Within r²SCAN+rVV10, Sr₂Pd (Pnma, #62) is found to have a plasma frequency along a of 2.10 eV, a plasma frequency along b of 1.95 eV, a plasma frequency along c of 2.33 eV and a highest plasma frequency of any direction of 2.33 eV.
Within r²SCAN+rVV10, WC-type molybdenum monocarbide is found to have a formation energy of -0.19 eV/atom. Measurements on it find a formation enthalpy of -8.4 kJ/mol (simple hexagonal, 298 K).
η2-CuAl was studied in r²SCAN, for the best-conducting or the mean polarisation (remark: above a zero of ε1 at 1.62 eV that is too damped to count), where its energy of the lowest plasmon for the best-conducting or the mean polarisation equals 16.54 eV.
Within Ziman's formula (on r²SCAN's electron-phonon coupling, with PBEsol's spin-orbit correction), Mg₂Tl (P-62m, #189) is found to have a rise of the phonon-limited resistivity with temperature at 300 K in r2SCAN, with any correction for spin-orbit coupling of 0.347 % per K.
Ga₂SiTe (Pna2₁, #33) was studied in hybrid DFT (HSE06), where its calculated least direct gap equals 1.18 eV, its calculated band gap with spin-orbit coupling equals 1.05 eV, its density equals 4.72 g/cm³ and its energy above competing phases equals 38 meV/atom.
TiV(PO₄)₂ (C2/m, #12) (temperature: 300) was studied in Boltzmann equation in the hybrid HSE06, where its mean width of the phonons, as a share of their frequency, at 300 K by the Boltzmann equation in HSE06 equals 1.07 % and its share of the lattice thermal conductivity that is tunnelling between modes at 300 K by the Boltzmann equation in HSE06 equals 1.87 %.
A (011) slab of aragonite-type lead carbonate was studied in r²SCAN+rVV10, where its surface energy equals 0.45 J/m2.
Within r²SCAN0, SrDy₂O₄ (Pnma, #62) is found to have a static dielectric constant of 17.8.
Within DFT (r2SCAN), Ba2Tl3Sn (Cm) is found to have a bulk modulus of 30 GPa.
Within r²SCAN+U, Zn₃Mo₂O₉ (P2₁/m, #11) is found to have a density of 4.31 g/cm³ and an energy above competing phases of 13 meV/atom.
Within r²SCAN+U, NiSO4 (Cmcm) is found to have a density of 4.00 g/cm³ and an energy above competing phases of -102 meV/atom. In experiments on NiSO4 (Cmcm), the density is 4.01 g/cm³ (orthorhombic, 298 K).
Within DFT (r2SCAN), CaTa₂Ru₃ (P4/mmm, #123) is found to have a net magnetic moment of 0.00 μB/atom.
Within r²SCAN, with independent particles, MnCo5Ga2 (P4/mmm) is found to have a film's extinction coefficient k at 193 nm of 1.70 and a film's refractive index n at 193 nm of 1.75.
Within r²SCAN+rVV10, with independent particles, Bi₄InSe₇ (P-3m1, #164) is found to have a film's extinction coefficient k at 248 nm of 2.49 and a film's refractive index n at 248 nm of 0.94.
Ni₂ZrGe (P6₃/mmc, #194) was studied in DFT (r2SCAN), where its formation energy equals -0.64 eV/atom.
Within r²SCAN+U, TiV2O4 (Fd-3m) (gap: HSE06, wavelength: 589, thickness: 50) is found to have a calculated Kane energy of the transition across the least direct gap of 0.01 eV.